First-principles data

1. WMo2C3 (space group P-6m2): GGA-PBE DOS near E_F (about ±0.2 eV) 0.196 states/eV per atom
2. CaGe2O5 (space group P-1), -1.5% uniaxial strain along [010]: rigid-ion Morse (force field) (remark: doubtful) energy difference ΔE with respect to the unstrained lattice 0.094 meV/atom, uniaxial stress (tension positive) -0.317 GPa
3. rhombohedral TiCr₃O₆ (space group R3), uniaxial strain ∥ [1-100]: +2%, transverse dimensions constant: GGA-PBEsol computed electronic band gap 0.00 eV
4. BaBi3 (space group Pm-3m): MACE-MPA-0 (machine-learned potential) volume per atom 34.5 Å³/atom
5. orthorhombic Pb₃HfZr₂O₉ (space group Cmmm): MACE-MPA-0 (machine-learned potential) (remark: without LO-TO splitting) ω_max(Γ) 777 1/cm
6. triclinic CsCoMo₂O₈ (space group P-1): PBE+U volume per atom 19.3 Å³/atom
7. monoclinic PbSi₂CGe₂ (space group Cm), with the lattice vectors of SnSi₂CGe₂: RPBE (remark: doubtful) DOS near E_F (about ±0.2 eV) 0.201 states/eV per atom
8. geikielite (MgTiO₃) (space group R-3): GGA-PBE computed min. direct gap 3.654 eV; vs observed: band gap = 3.7 eV (298 K)